DFT results

According to MACE-MPA-0 (machine-learned potential), a substitutional tantalum impurity at the yttrium site in B2 YIn [Pm-3m, no. 221] (site fraction 1/16) has a ΔE_sub of 2.70 eV.
According to SevenNet-0 (machine-learned potential), a substitutional zinc impurity at the iron site in Nb2Fe3Co [P63/mmc, no. 194] (site fraction 1/18) has a ΔE_sub of 0.18 eV.
At the PBEsol level, a substitutional sulfur impurity at the fluorine site (site 2 of 3) in Ba2F5 [Ibam, no. 72] (site fraction 1/20) shows a ΔE_sub of -2.93 eV.
At the optPBE-vdW level, a substitutional tungsten impurity at the titanium site (site 2 of 2) in Ti3NbGe8 [C222, no. 21] (site fraction 1/6) (remark: doubtful: it includes the strain energy of another functional's geometry) shows a ΔE_sub of 1.86 eV.
At the HSE06 level, a substitutional platinum impurity at the niobium site in CrB-type niobium monoboride (site fraction 1/14) shows a ΔE_sub of 2.54 eV.
At the PBEsol level, Pt substituting for Ir in BaIr2Ga9 [P6/mmm] (1 in 4) shows a ΔE_sub of 0.19 eV.
According to r²SCAN, a substitutional chlorine impurity at the bromine site (site 2 of 2) in KTl2Br3 [C2/m, no. 12] (site fraction 1/15) has a ΔE_sub of -0.24 eV.
According to LDA, a substitutional tin impurity at the thallium site in Na2AgTlF6 [R3, no. 146] (site fraction 1/4) has a ΔE_sub of -2.58 eV.
According to SevenNet-l3i5 (machine-learned potential), a substitutional gold impurity at the iron site in CsCl-type iron monosilicide (site fraction 1/16) has a ΔE_sub of 3.88 eV.
At the MACE-MPA-0 (machine-learned potential) level, a substitutional nickel impurity at the palladium site in LuPdAs [P31m, no. 157] (site fraction 1/9) shows a ΔE_sub of 0.62 eV.
At the r²SCAN level, a substitutional tellurium impurity at the selenium site (site 1 of 3) in Zn7S4Se3 [R3m, no. 160] (site fraction 1/9) shows a ΔE_sub of 0.92 eV.
According to PET-OMat-S (machine-learned potential), a substitutional niobium impurity at the tantalum site in HfTaSnSe6 [P3m1, no. 156] (site fraction 1/4) (remark: doubtful: it includes the strain energy of another functional's geometry) has a ΔE_sub of -0.11 eV.